| Formula | Space group | Method | Energy relative to the Pna21 structure [meV/atom] |
|---|---|---|---|
| CdTiO3 | Pmc21, No. 26 | r²SCAN | 0.060 |
| MgZnO2 | Pm, No. 6 | MACE-MPA-0+D3(BJ) (machine-learned potential) | 2.42 |